First-principles data

When a H interstitial in Zn15GeSe16 in I-43m is calculated with the study of a defect (r2SCAN, against HSE06's band edges, with one trapped carrier's self-interaction removed), the defect formation energy E_f (E_F at midgap, most favorable chemical potentials) is 1.17 eV.
We ran the study of a defect (r2SCAN, against HSE06's band edges) on a H interstitial in orthorhombic yttrium molybdate in Pbcn and found that its defect formation energy E_f (E_F at midgap, most favorable chemical potentials) is 0.35 eV.
We ran the study of a defect (r2SCAN+rVV10, against HSE06's band edges, with one trapped carrier's self-interaction removed) on a substitutional Mg impurity at the Al site in AlBiBa2S5 in Pnma and found that its defect formation energy E_f (E_F at midgap, most favorable chemical potentials) is 0.21 eV.
When a H interstitial in AlGaSb2 in I-42d is calculated with the study of a defect (r2SCAN+rVV10, against HSE06's band edges), the defect formation energy E_f (E_F at midgap, most favorable chemical potentials) is 1.58 eV.
When a missing O atom in tantalum oxyphosphate in Pnma is calculated with the study of a defect (r2SCAN, against HSE06's band edges, with one trapped carrier's self-interaction removed), the defect formation energy E_f (E_F at midgap, most favorable chemical potentials) is 0.05 eV.
When a substitutional N impurity at the S site in alpha-germanium monosulfide is calculated with the study of a defect (r2SCAN+rVV10, against HSE06's band edges, with one trapped carrier's self-interaction removed), the defect formation energy E_f (E_F at midgap, most favorable chemical potentials) is 1.75 eV.
When a H interstitial in SnMg2Se2I2 in R-3m is calculated with the study of a defect (r2SCAN+rVV10, against HSE06's band edges), the defect formation energy E_f (E_F at midgap, most favorable chemical potentials) is 1.64 eV.
When Zn on Ga's site in LiAgGa2O4 in P63/mmc is calculated with the study of a defect (r2SCAN, against HSE06's band edges, with one trapped carrier's self-interaction removed), the defect formation energy E_f (E_F at midgap, most favorable chemical potentials) is 0.56 eV.
When As on Se's site in La4O4SeS2 in Amm2 is calculated with the study of a defect (r2SCAN, against HSE06's band edges, with one trapped carrier's self-interaction removed), the defect formation energy E_f (E_F at midgap, most favorable chemical potentials) is 2.27 eV.
We ran the study of a defect (r2SCAN+rVV10, against HSE06's band edges) on a H interstitial in HgCuI3 in C2221 and found that its defect formation energy E_f (E_F at midgap, most favorable chemical potentials) is 1.76 eV.
We ran the study of a defect (r2SCAN, against HSE06's band edges) on interstitial H in Ca2SnSe3 in C2/m and found that its defect formation energy E_f (E_F at midgap, most favorable chemical potentials) is 1.69 eV.
We ran the study of a defect (r2SCAN+rVV10, against HSE06's band edges) on a H interstitial in AlZn2AgTe4 in I-42m and found that its defect formation energy E_f (E_F at midgap, most favorable chemical potentials) is 1.85 eV and its E_f(H_i⁺, E_F = E_VBM) is 1.10 eV.
When interstitial H in BaTm2O4 in Pnma is calculated with the study of a defect (r2SCAN, against HSE06's band edges), the defect formation energy E_f (E_F at midgap, most favorable chemical potentials) is 0.70 eV.
We ran the study of a defect (r2SCAN, against HSE06's band edges) on Si on the P site in chalcopyrite magnesium silicon phosphide in I-42d and found that its defect formation energy E_f (E_F at midgap, most favorable chemical potentials) is 1.77 eV.
We ran the study of a defect (r2SCAN, against HSE06's band edges) on a H interstitial in SnBa3O4 in Pmn21 and found that its defect formation energy E_f (E_F at midgap, most favorable chemical potentials) is 0.19 eV.
We ran the study of a defect (r2SCAN, against HSE06's band edges, with one trapped carrier's self-interaction removed) on a H interstitial in ilmenite-type sodium niobate and found that its defect formation energy E_f (E_F at midgap, most favorable chemical potentials) is 0.40 eV.